With rev-vdW-DF2, we obtain for the band of the N-C stretch of CH3 bonded to N (mixed with the N-C stretch of CH2 bonded to C and N; skeletal bend at Hf bonded to five N; the higher in wavenumber of 2 such; one mode per cell) at the reacting site after the step N-H* + Hf(NEtMe)4 → N-Hf(NEtMe)3* + HNEtMe on alpha-cristobalite SiO₂ (101) surface carrying 4.9 × 10¹⁴ NH₂/cm² (1.6 nm² per periodic cell) (remark: one of several forms of this termination; the product may have lower forms) an avg. bond length (stretching bonds) of 1.462 Å.

Calculations on the band of the Si-H stretch of SiH bonded to three Si (4 modes per cell) on Si(100)-(2×1), with one OH and one H on each dimer, and every OH on the same side of the row (1.2 nm² cell) with rev-vdW-DF2 yield an avg. bond length (stretching bonds) of 1.507 Å.